First-principles data

film of Fm-3m RbCl(110) on F-43m CdTe(110), fit 2 by r2SCAN+rVV10 with HSE06 band edges -> valence offset (film less substrate) -3.13 eV, conduction offset (film less substrate) 1.87 eV
film of C2/c BiVO₄(11-1) on C2/c GdNbO₄(110) by r2SCAN+rVV10 with HSE06 band edges (remark: 4f levels left out) -> valence offset (film less substrate) 0.723 eV, conduction offset (film less substrate) -1.33 eV